Task: estimate the WC result for Si substituting for Tl in TlBS3 (P21/c) (25% Si).
Answer: total spin moment per cell 1 μ_B and highest spin moment of any atom 0.204 μ_B

Task: estimate the WC result for Ga substituting for Fe in full-Heusler Co2FeAl (on 1 of 8 sublattice sites).
Answer: density of states within about 0.4 eV of the Fermi energy 0.453 states/eV per atom, total spin moment per cell 34.82 μ_B and highest spin moment of any atom 2.645 μ_B

Task: estimate the PBE+D3(BJ) result for In3AlGa2P3As3 (P31m, #157).
Answer: InGaPAs–InAlPAs mixing energy (P3m1 endmembers as reference) 1.125 meV per atom

Task: estimate the LDA result for the (11-20) ordered Ga0.5Al0.5P surface (P3m1, #156) (7.6 Å thick).
Answer: valence band maximum below the vacuum level 5.85 eV

Task: estimate the PET-OMat-S (machine-learned potential) result for the (1 1 0) chalcopyrite copper indium ditelluride surface (6.5 Å thick).
Answer: specific surface energy 0.27 J m⁻²

Task: estimate the r²SCAN result for a neutral Al vacancy in ScInAlN3 (P3m1, #156) (supercell size: 24 atoms, reference: pure elements) (remark: doubtful: it includes the strain energy of another functional's geometry).
Answer: ΔE_f 7.67 eV

Q: What does MACE-MPA-0 (machine-learned potential) give for Cu substituting for Pt in BaPtSb (P-6m2, #187) (on 1 of 8 sublattice sites)?
A: The energy of substitution is 0.77 eV.

Task: estimate the PBE result for the (0 0 1) B31 nickel monosilicide surface (8.3 Å thick).
Answer: density of states within about 0.2 eV of the Fermi energy 0.478 states/eV per atom